Calculated properties

PBEsol predicts that ScInGaAlS6 [Cm, No. 8] (remark: doubtful: the cell and its end members may not have kept one structure) has an energy relative to the composition-weighted average of In2GaAlS6 and Sc2GaAlS6 in their Cm forms of -6.829 meV/atom.